* adsorbate-free Rh(111) surface, ordered monolayer of the thiol C11H24OS (R-SH → RS* + ½ H2, R = 11-hydroxyundecyl): rev-vdW-DF2 (remark: not checked against measurements; a small difference, which magnifies errors) ΔE per added molecule (4.02 → 4.60 molecules/nm², ΔE < 0 favorable) -2.4 eV, ΔE per added molecule (4.60 → 5.36 molecules/nm², ΔE < 0 favorable) -1.7 eV
* bare rutile TiO2(110), ordered monolayer of the thiol C11H24OS (R-SH → RS* + H*, R = 11-hydroxyundecyl, H* on a surface anion): BEEF-vdW on rev-vdW-DF2 geometries (remark: not checked against measurements; sensitive to the slab's thickness; a small difference, which magnifies errors; at one density or more, not every molecule is bonded to the surface; at one density or more, protons moved, so the layer isn't quite the equation's product) ΔE per added molecule (3.49 → 5.23 molecules/nm², ΔE < 0 favorable) -1.0 eV
* bare tetragonal SrTiO3(001), TiO2-ended, ordered monolayer of the phosphonic acid C6H7O3P (R-PO(OH)2 → RPO3H* + H*, R = phenyl, H* on a surface anion): r²SCAN+rVV10 on rev-vdW-DF2 geometries (remark: not checked against measurements; a small difference, which magnifies errors; at one density or more, not every molecule is bonded to the surface; at one density or more, protons moved, so the layer isn't quite the equation's product) ΔE per added molecule (3.30 → 4.95 molecules/nm², ΔE < 0 favorable) -1.5 eV
* adsorbate-free RuAl(110), ordered monolayer of the phosphonic acid C8H19O3P (R-PO(OH)2 → RPO3* + H2, R = octyl): r²SCAN+rVV10 on rev-vdW-DF2 geometries (remark: not checked against measurements; r2SCAN+rVV10's magnetism here may be an artefact; a small difference, which magnifies errors; at one density or more, the molecules pull a cation off the surface, and may etch it) ΔE per added molecule (3.19 → 3.99 molecules/nm², ΔE < 0 favorable) 0.7 eV
* adsorbate-free Al(111) surface, ordered monolayer of the phosphonic acid C11H25O4P (R-PO(OH)2 → RPO3H* + ½ H2, R = 11-hydroxyundecyl): BEEF-vdW on rev-vdW-DF2 geometries (remark: not checked against measurements; a thicker slab binds a little more weakly; a small difference, which magnifies errors) ΔE per added molecule (3.63 → 4.15 molecules/nm², ΔE < 0 favorable) -3.6 eV, ΔE per added molecule (4.15 → 4.84 molecules/nm², ΔE < 0 favorable) -1.0 eV
* Al₂O₃(11̄02) (α phase, clean surface), ordered monolayer of the amine C8H19N (R-NH2 → RNH2*, R = octyl): optB88-vdW on rev-vdW-DF2 geometries (remark: not checked against measurements; a small difference, which magnifies errors) ΔE per added molecule (2.74 → 4.11 molecules/nm², ΔE < 0 favorable) -2.8 eV
* adsorbate-free RuO₂(110), ordered monolayer of the sulfonic acid C4H10O3S (R-SO3H → RSO3* + H*, R = butyl, H* on a surface anion): BEEF-vdW on rev-vdW-DF2 geometries (remark: not checked against measurements; r2SCAN+rVV10's magnetism here may be an artefact; a small difference, which magnifies errors; at one density or more, not every molecule is bonded to the surface; at one density or more, without spin, though the layer may be magnetic) ΔE per added molecule (3.40 → 5.10 molecules/nm², ΔE < 0 favorable) -0.2 eV
* bare CoSi2(111), ending in a Si-Co-Si trilayer, ordered monolayer of the carboxylic acid C13H26O2 (R-COOH → RCOO* + ½ H2, R = dodecyl): r²SCAN+rVV10 on rev-vdW-DF2 geometries (remark: not checked against measurements; a small difference, which magnifies errors) ΔE per added molecule (3.28 → 4.10 molecules/nm², ΔE < 0 favorable) -3.4 eV
* bare m-HfO₂(001) surface, ordered monolayer of the thiol C7H8S (R-SH → RS* + H*, R = benzyl, H* on a surface anion): BEEF-vdW on rev-vdW-DF2 geometries (remark: not checked against measurements; the surface may rebuild to a lower form; a small difference, which magnifies errors; at one density or more, includes a rearrangement of the surface) ΔE per added molecule (2.53 → 3.79 molecules/nm², ΔE < 0 favorable) -0.4 eV
* bare Ir(111), ordered monolayer of the phosphonic acid C2H7O3P (R-PO(OH)2 → RPO3H* + ½ H2, R = ethyl): r²SCAN+rVV10 on rev-vdW-DF2 geometries (remark: not checked against measurements; a thicker slab probably binds a little more strongly; a small difference, which magnifies errors) ΔE per added molecule (3.93 → 4.49 molecules/nm², ΔE < 0 favorable) -1.2 eV, ΔE per added molecule (4.49 → 5.24 molecules/nm², ΔE < 0 favorable) -1.7 eV
* clean rutile GeO₂(110), ordered monolayer of the sulfonic acid C8H18O3S (R-SO3H → RSO3* + H*, R = octyl, H* on a surface anion): rev-vdW-DF2 (remark: not checked against measurements; sensitive to the slab's thickness; a small difference, which magnifies errors) ΔE per added molecule (2.80 → 3.74 molecules/nm², ΔE < 0 favorable) -1.5 eV
* bare hexagonal La2O3(0001), ordered monolayer of the carboxylic acid C13H26O2 (R-COOH → RCOO* + H*, R = dodecyl, H* on a surface anion): r²SCAN+rVV10 on rev-vdW-DF2 geometries (remark: not checked against measurements; a small difference, which magnifies errors; at one density or more, includes a rearrangement of the surface) ΔE per added molecule (2.99 → 3.74 molecules/nm², ΔE < 0 favorable) -3.8 eV, ΔE per added molecule (3.74 → 4.99 molecules/nm², ΔE < 0 favorable) -1.7 eV
* adsorbate-free Ta(110) surface, ordered monolayer of the sulfonic acid C6H6O3S (R-SO3H → RSO3* + ½ H2, R = phenyl): optB88-vdW on rev-vdW-DF2 geometries (remark: not checked against measurements; a small difference, which magnifies errors; at one density or more, a ring has leant over, and binds through its carbons) ΔE per added molecule (3.72 → 4.35 molecules/nm², ΔE < 0 favorable) 0.0 eV
* adsorbate-free Cu(110) surface, ordered monolayer of the thiol C4H10S (R-SH → RS* + ½ H2, R = butyl): r²SCAN+rVV10 on rev-vdW-DF2 geometries (remark: not checked against measurements; without the metal adatoms that real thiolates bind; a thicker slab binds a little more weakly; a small difference, which magnifies errors) ΔE per added molecule (3.72 → 4.46 molecules/nm², ΔE < 0 favorable) -2.5 eV, ΔE per added molecule (4.46 → 5.58 molecules/nm², ΔE < 0 favorable) -1.8 eV
* adsorbate-free Ag(111) surface, ordered monolayer of the alkyne C12H5F17 (R-C≡CH → RCC* + ½ H2, R = 1H,1H,2H,2H-perfluorodecyl): rev-vdW-DF2 (remark: not checked against measurements; a small difference, which magnifies errors) ΔE per added molecule (2.32 → 2.78 molecules/nm², ΔE < 0 favorable) -1.0 eV, ΔE per added molecule (2.78 → 3.47 molecules/nm², ΔE < 0 favorable) -0.9 eV
* bare AlN(10-10), ordered monolayer of the carboxylic acid C5H10O2 (R-COOH → RCOO* + H*, R = butyl, H* on a surface anion): optB88-vdW on rev-vdW-DF2 geometries (remark: not checked against measurements; a small difference, which magnifies errors) ΔE per added molecule (2.59 → 3.24 molecules/nm², ΔE < 0 favorable) -5.1 eV, ΔE per added molecule (3.24 → 4.32 molecules/nm², ΔE < 0 favorable) -2.8 eV
* adsorbate-free MgO(100), ordered monolayer of the phosphonic acid C8H19O3P (R-PO(OH)2 → RPO3H* + H*, R = octyl, H* on a surface anion): r²SCAN+rVV10 on rev-vdW-DF2 geometries (remark: not checked against measurements; a small difference, which magnifies errors; at one density or more, protons moved, so the layer isn't quite the equation's product; at one density or more, the molecules pull a cation off the surface, and may etch it) ΔE per added molecule (3.79 → 4.55 molecules/nm², ΔE < 0 favorable) -5.4 eV
* hydroxylated monoclinic ZrO2(-111), with 4.5 bridging OH per nm², ordered monolayer of the silanetriol C18H40O3Si (O-H* + R-Si(OH)3 → O-Si(OH)2R* + H2O, R = octadecyl): optB88-vdW on rev-vdW-DF2 geometries (remark: not checked against measurements; the silanes aren't cross-linked; a small difference, which magnifies errors; at one density or more, includes a rearrangement of the surface; at one density or more, protons moved, so the layer isn't quite the equation's product) ΔE per added molecule (2.25 → 4.51 molecules/nm², ΔE < 0 favorable) -2.7 eV